[PBEsol] rhombohedral MnAsO₃ (112̄0) (R3m), t_film = 10.9 Å: work function φ = 5.44 eV
[revPBE] hcp Fe (P6₃/mmc), point defect W_Fe, doped with 4.17% tungsten (remark: doubtful): mean density of states in a window of roughly ±0.4 eV centred on EF = 1.349 states/eV per atom
[MACE-MPA-0 (machine-learned potential)] pyrite-type OsS2 (Pa-3), Cl substituting for S, 1 in 32: ΔE_sub = 0.97 eV
[LDA] hexagonal ordered InSe₀.₅S₀.₅ (P6₃mc), sheet, 3-layer slab (remark: doubtful): EA = 4.87 eV
[LDA] trigonal In₂AlAsSb₂ (P3m1), point defect Zn_Al, on 1 of 4 sublattice sites: mean density of states in a window of roughly ±0.4 eV centred on EF = 0.147 states/eV per atom
[PBE] MoSi2-type Ti₂Pd (110), t_film = 11.0 Å: surface energy = 1.93 J m-2
[HSEsol] GaAlSbAs (R3m), (11-20) surface, 6.3 Å film: calculated minimum direct band gap = 0.826 eV
[PBEsol] tetragonal Ir₂ZnB₂ (101) (I4/mmm), t_film = 5.8 Å: calculated band gap = 0.00 eV
[RPBE] trigonal ZrSiC₂ (P3m1), neutral point defect V_C (site 3 of 6), 36-atom supercell (remark: doubtful: the moment doesn't fit the electron count, so bands are partly filled on this k-mesh): total magnetic moment per cell = 1.552 Bohr magnetons, highest spin moment of any atom = 0.139 Bohr magnetons
[TPSS] rutile ZnF₂ (110), t_film = 10.2 Å: ionization potential (IP) = 8.03 eV
[PBEsol] cubic KH (Fm3̄m): average ε∞ = 2.846, static refractive index n(0) averaged over directions = 1.687, birefringence n∥ − n⊥ relative to the optic axis = 0.000; vs observed: refractive index = 1.453 (at 589 nm, 298 K)
[r2SCAN] marcasite-type OsP₂ (010) (Pnnm), t_film = 14.7 Å: calculated minimum direct band gap = 0.790 eV